Within r2SCAN+rVV10, the reaction C(CH3)3* → H* + CH2C(CH3)2(g) (β-hydride elimination; the group's β H atom goes to the Al atom that bore the alkyl) at two bonded surface atoms (Al-C(CH3)3 and bare As) on otherwise clean AlAs(110) surface (surface supercell of 1.36 nm²) (remark: the saddle covers only part of the step) is found to have a transition-state interatomic distance of the H–Al bond made in the reaction of 1.64 Å, a R(C-H) in the transition-state geometry, bond broken of 2.22 Å, a TS bond length of the shorter of the two Al–C bonds that are cleaved of 3.62 Å, a transition-state interatomic distance of the Al–C bond broken in the reaction, larger of two values of 3.91 Å and a lower bound on the imaginary frequency of the transition state of 133 1/cm.